substitutional Th solute at the (221)[1-10] Σ9 symmetric tilt grain boundary of fcc Ir, uniaxial tensile strain along the GB normal at 0 K with fixed transverse dimensions, one thorium atom per 0.45 nm² of GB, bicrystal of 76 sites, 5.4 Å wide at its narrowest, 13 Å between GBs | r²SCAN (remark: not checked against measurements) | last normal stress before it first gives way 16.7 GPa